DFT results

crystal, symmetry, case, theory, result
Mo3S8Ti, P-6m2, -, PBEsol, computed band-gap energy 0.00 eV
CaCdF4, P4/mmm, "biaxial ε_∥ = +0.8%, (100) plane", PET-OMAD-S+D3(BJ) (machine-learned potential), lowest zone-center optical phonon frequency (negative if imaginary) 112.9 cm^-1
Sn2Si6C7Ge, P3m1, +0.8% biaxial strain in the (0001) plane, PBE, electronic density of states near the Fermi level (within about 0.4 eV) 0.100 states/eV per atom; mean biaxial stress (tension positive) 2.649 GPa
ordered HfS0.25Se1.75, Cm, "biaxial ε_∥ = +2.4%, (100) plane", PBE+D3(BJ), computed band-gap energy 0.39 eV